Simulation summary

near-interfacial V_O in an amorphous Al2O3/In3GaZn2O8 bilayer, both layers amorphous, 6.6 Å into the amorphous In3GaZn2O8 from interface 2, total charge +1, reaction: H in the O vacancy → the vacancy + H on a nearby anion by HSE06 + transition-state theory with a kT/h prefactor (remark: one path at one site in one model; not checked against measurements) => lg(k_f/s⁻¹), ZPE-corrected, at 125 °C 2.9, lg(k_f/s⁻¹), ZPE-corrected, at 400 °C 7.2
a regular Si-O bond near the interface of SiO2 on the polar faces of 4H-SiC, 1.7 Å into the amorphous SiO2 from interface 1, the Si face, (0001), of 4H-SiC against SiO2, total charge 0, reaction: Si-O + H2 → Si-H + H-O by r2SCAN + transition-state theory with a kT/h prefactor (remark: one path at one site in one model; not checked against measurements) => lg(k_f/s⁻¹), ZPE-corrected, at 125 °C -25.7, lg(k_f/s⁻¹), ZPE-corrected, at 400 °C -9.7, zero-point-corrected log10 of the reverse reaction rate in s⁻¹ at 125 °C 0.0, zero-point-corrected log10 of the reverse reaction rate in s⁻¹ at 400 °C 5.5
N dangling bond (backed by two Si) near the interface of Si3N4 on Si(001), 1.6 Å into the amorphous Si3N4 from interface 1, total charge 0, reaction: N-H + H′2 → N-H′ + HH′ by HISS + transition-state theory with a kT/h prefactor (remark: one path at one site in one model; an end point may not be fully relaxed; more than one step, with one saddle converged; not checked against measurements) => lg(k_f/s⁻¹), ZPE-corrected, at 125 °C -17.6, lg(k_f/s⁻¹), ZPE-corrected, at 400 °C -4.9, zero-point-corrected log10 of the reverse reaction rate in s⁻¹ at 125 °C -17.6, zero-point-corrected log10 of the reverse reaction rate in s⁻¹ at 400 °C -4.9
a Ge dangling bond (backed by two Ge and one Si) near the interface of SiO2 on relaxed Si0.25Ge0.75(001), 0.5 Å into the Si0.25Ge0.75 from interface 2, total charge 0, reaction: Ge• + H2O → Ge-OH + H by r2SCAN+rVV10 + transition-state theory with a kT/h prefactor (remark: one path at one site in one model; the released atom ends up bonded, not free; not checked against measurements) => lg(k_f/s⁻¹), ZPE-corrected, at 125 °C -2.2, lg(k_f/s⁻¹), ZPE-corrected, at 400 °C 4.2, zero-point-corrected log10 of the reverse reaction rate in s⁻¹ at 125 °C 3.7, zero-point-corrected log10 of the reverse reaction rate in s⁻¹ at 400 °C 7.7
SiO2/Si0.75Ge0.25(110) strained to Si, Si dangling bond (backed by three Si, a centre of the Pb family) near the interface, 0.7 Å into the Si0.75Ge0.25 from interface 2, total charge +1, reaction: Si-H + H on an anion → bare Si + H2 by HISS + transition-state theory with a kT/h prefactor (remark: one path at one site in one model; the H2 is bound to the site; an end point may not be fully relaxed; the same calculation in HSE06 missed its lab check) => lg(k_f/s⁻¹), ZPE-corrected, at 125 °C 6.6, lg(k_f/s⁻¹), ZPE-corrected, at 400 °C 9.4
near-interfacial V_O in an amorphous HfO2/In3GaZn2O8 bilayer, both layers amorphous, 2.9 Å into the amorphous In3GaZn2O8 from interface 1, total charge 0, reaction: the O vacancy + H2 → 2 H on its cations by HSE06 + transition-state theory with a kT/h prefactor (remark: one path at one site in one model; the reactants have a lower arrangement; not checked against measurements) => lg(k_f/s⁻¹), ZPE-corrected, at 125 °C -0.4, lg(k_f/s⁻¹), ZPE-corrected, at 400 °C 5.2
threefold-coordinated Si atom with one dangling bond and three N neighbours, near the interface between Si3N4 and the polar faces of GaN, 1.0 Å into the amorphous Si3N4 from interface 2, the N face, (000-1), of GaN against Si3N4, total charge 0, reaction: Si-H → bare Si + H on a nearby anion by HSE06 + transition-state theory with a kT/h prefactor (remark: one path at one site in one model; the bonds that change differ from those named; not checked against measurements) => lg(k_f/s⁻¹), ZPE-corrected, at 125 °C -10.4, lg(k_f/s⁻¹), ZPE-corrected, at 400 °C -0.7, zero-point-corrected log10 of the reverse reaction rate in s⁻¹ at 125 °C 6.2, zero-point-corrected log10 of the reverse reaction rate in s⁻¹ at 400 °C 9.2
Si dangling bond (three O back bonds) near the SiO2/Si(001) interface (model 2), 2.6 Å into the amorphous SiO2 from interface 1, total charge 0, reaction: Si-H → bare Si + H on a nearby anion by r2SCAN + transition-state theory with a kT/h prefactor (remark: one path at one site in one model; the same calculation in HSE06 missed its lab check) => lg(k_f/s⁻¹), ZPE-corrected, at 125 °C -31.3, lg(k_f/s⁻¹), ZPE-corrected, at 400 °C -13.0
Si dangling bond (two Si and one O back bonds) near the interface of HfO2 on Si(001) with a SiO2 interlayer, 0.5 Å into the Si from interface 4, the lower (001) face of Si against SiO2, total charge 0, reaction: among the atoms of Si-H + HF, a step that breaks Si-H, O-H and Hf-F and forms Si-F, Hf-H and H-H by RPBE + transition-state theory with a kT/h prefactor (remark: one path at one site in one model; a more direct path may be much lower; the start differs between HSE06 and r2SCAN; not checked against measurements) => lg(k_f/s⁻¹), ZPE-corrected, at 125 °C -4.8, lg(k_f/s⁻¹), ZPE-corrected, at 400 °C 2.7
O-vacancy defect near the interface of an amorphous SiO2 film on amorphous InGaZnO4 (model #2), 3.4 Å into the amorphous InGaZnO4 from interface 2, total charge 0, reaction: the O vacancy + H2 → 2 H on its cations by r2SCAN+rVV10 + transition-state theory with a kT/h prefactor (remark: one path at one site in one model; not checked against measurements) => lg(k_f/s⁻¹), ZPE-corrected, at 125 °C 7.2, lg(k_f/s⁻¹), ZPE-corrected, at 400 °C 9.7, zero-point-corrected log10 of the reverse reaction rate in s⁻¹ at 125 °C 2.8, zero-point-corrected log10 of the reverse reaction rate in s⁻¹ at 400 °C 7.2
Si dangling orbital (•Si≡Ge2O) in the near-interface region of HfO2/SiO2 on (001)-oriented Si0.75Ge0.25 strained to the Si lattice, 0.4 Å into the Si0.75Ge0.25 from interface 4, the lower (001) face of Si0.75Ge0.25 against SiO2, total charge 0, reaction: Si-H + HF → Si-F + H2 by HISS + transition-state theory with a kT/h prefactor (remark: one path at one site in one model; the molecule starts bonded to another atom; an end point may not be fully relaxed; not checked against measurements) => lg(k_f/s⁻¹), ZPE-corrected, at 125 °C -11.3, lg(k_f/s⁻¹), ZPE-corrected, at 400 °C -1.2
Si dangling-bond defect of the N_2O≡Si type near the interface of Si4O5N2 on Si(001), 1.9 Å into the amorphous Si4O5N2 from interface 1, total charge 0, reaction: Si-H → bare Si + H on a nearby anion by r2SCAN + transition-state theory with a kT/h prefactor (remark: one path at one site in one model; not checked against measurements) => lg(k_f/s⁻¹), ZPE-corrected, at 125 °C -28.9, lg(k_f/s⁻¹), ZPE-corrected, at 400 °C -11.6, zero-point-corrected log10 of the reverse reaction rate in s⁻¹ at 125 °C 8.1, zero-point-corrected log10 of the reverse reaction rate in s⁻¹ at 400 °C 10.3
intact Ga–O bond near the amorphous HfO2/amorphous InGa3Zn2O8 interface, 1.6 Å into the amorphous InGa3Zn2O8 from interface 2, total charge 0, reaction: Ga-O + H2O → Ga-OH + H-O by r2SCAN + transition-state theory with a kT/h prefactor (remark: one path at one site in one model; not checked against measurements) => lg(k_f/s⁻¹), ZPE-corrected, at 125 °C -15.9, lg(k_f/s⁻¹), ZPE-corrected, at 400 °C -3.9, zero-point-corrected log10 of the reverse reaction rate in s⁻¹ at 125 °C -14.4, zero-point-corrected log10 of the reverse reaction rate in s⁻¹ at 400 °C -3.0
an O vacancy near the interface of amorphous HfO2 on amorphous In2O3, 1.3 Å into the amorphous In2O3 from interface 1, total charge +2, reaction: H in the O vacancy + H on a nearby anion → the vacancy + H2 by HSE06 + transition-state theory with a kT/h prefactor (remark: one path at one site in one model; the reactants have a lower arrangement; not checked against measurements) => lg(k_f/s⁻¹), ZPE-corrected, at 125 °C 7.1, lg(k_f/s⁻¹), ZPE-corrected, at 400 °C 9.7
near-interfacial V_O in an amorphous Al2O3/InGaZn4O7 bilayer, both layers amorphous, 0.2 Å into the amorphous Al2O3 from interface 1, total charge +2, reaction: H in the O vacancy + H on a nearby anion → the vacancy + H2 by HSE06 + transition-state theory with a kT/h prefactor (remark: one path at one site in one model; not checked against measurements) => lg(k_f/s⁻¹), ZPE-corrected, at 125 °C -6.1, lg(k_f/s⁻¹), ZPE-corrected, at 400 °C 1.9, zero-point-corrected log10 of the reverse reaction rate in s⁻¹ at 125 °C 9.7, zero-point-corrected log10 of the reverse reaction rate in s⁻¹ at 400 °C 11.2
a Si dangling bond (backed by two Si and one O) near the interface of Al2O3 on Si(001), 0.6 Å into the Si from interface 2, the lower (001) face of Si against Al2O3, total charge 0, reaction: Si-H → bare Si + H in a nearby bond by r2SCAN + transition-state theory with a kT/h prefactor (remark: one path at one site in one model; the same calculation in HSE06 missed its lab check) => lg(k_f/s⁻¹), ZPE-corrected, at 125 °C -19.7, lg(k_f/s⁻¹), ZPE-corrected, at 400 °C -6.1, zero-point-corrected log10 of the reverse reaction rate in s⁻¹ at 125 °C 5.9, zero-point-corrected log10 of the reverse reaction rate in s⁻¹ at 400 °C 9.0